First-principles data

| Formula | Space group | Case | Theory | Remark | Result |
|---|---|---|---|---|---|
| hexagonal Y₃NiGa₃Sn₂ | No. 189 | (101̄0) surface plane, film 12.4 angstroms in thickness | HSE06 hybrid DFT | - | density of states within about 0.2 eV of the Fermi level 0.361 states/eV per atom |
| Sr3Zr2RuO9 | P4/mmm | neutral O vacancy (site 2 of 4), 30-atom cell | PBEsol+DMFT | - | largest lasting moment of a d shell in the paramagnet 0.623 μB; largest instantaneous moment of a d shell 1.349 μB |
| triclinic TiAlBr₂Cl₄ | No. 2 | - | DFT (PBEsol) | - | calculated band gap 0.00 eV |
| rhombohedral Sr₃ZnPtO₆ | No. 167 | antimony-for-platinum substitution, site fraction 1/4 | r2SCAN meta-GGA | - | lattice constant a 9.664 Å; lattice constant c 11.26 Å; mean distance from the doped site to its 6 nearest neighbours 1.990 Å; change in volume per atom 1.453 % |
| orthorhombic LaYO3 | Pnma | - | DFT (PBEsol) | - | volume 14.9 Å³ per atom |
| monoclinic TeSe₃O₈ | No. 5 | - | MACE-MPA-0 (machine-learned potential) | - | highest zone-centre vibration of the computed cell 759.5 cm⁻¹ |
| monoclinic BaAuSbTe₃ | No. 11 | arsenic-for-tellurium substitution (next to 1 Au and 2 Sb), site fraction 1/12 | PBEsol+D3 | doubtful: it includes the strain energy of another functional's geometry | substitution energy 0.96 eV |
| Zr₃NbBi | - | slab cut parallel to the (001) plane, about 11 Å thick, orientation given in the ordered crystal's axes, with arsenic in place of the outermost bismuth | HSE06 hybrid DFT | - | work function 3.86 eV |
| orthorhombic Cr₃CAs | No. 63 | (110) surface plane, film 11.2 angstroms in thickness | r2SCAN meta-GGA | not the ground state; doubtful | calculated band gap 0.00 eV |
| tetragonal MgCo₂P₂ | No. 139 | iron-for-cobalt substitution, site fraction 1/10 | r2SCAN meta-GGA | - | lattice constant a 3.726 Å; lattice constant c 9.029 Å; mean distance from the doped site to its 4 nearest neighbours 2.174 Å; change in volume per atom 0.099 % |
| monoclinic Pb₄SnSe₂Te₃ | No. 12 | (010) surface plane, film 4.4 angstroms in thickness | SevenNet-l3i5 (machine-learned potential) | - | surface energy 0.14 J/m² |
| tetragonal CrPdAu₂ | No. 123 | neutral palladium-on-gold antisite defect, 32-atom supercell, elemental reference states | r2SCAN meta-GGA | - | defect formation energy -0.09 eV |